Computed values

crystal & symmetry & system & functional & result \\
\hline
Al$_2$Y$_6$O & Fm$\bar{3}$m & - & DFT-LDA & density of states within about 0.2 eV of the Fermi level 0.806 states/eV per atom \\
D022 Pd$_3$Ta & I4/mmm & - & SOGGA & density of states within about 0.4 eV of the Fermi level 0.393 states/eV per atom \\
paramontroseite VO$_2$ & Pnma & Mn substitutional on vanadium ($\mathrm{Mn_{V}}$), with 25% manganese & PBEsol+SOC & density of states within about 0.4 eV of the Fermi level 0.567 states/eV per atom; net spin moment of the cell 5.888 μB; largest spin moment on one atom 2.838 μB; largest orbital moment on one atom, in size 0.025 μB \\
Ni$_7$Ge$_2$Si & I4/mmm & (100) surface, t$_{film}$ = 3.6 Å & HISS & density of states within about 0.2 eV of the Fermi level 0.485 states/eV per atom \\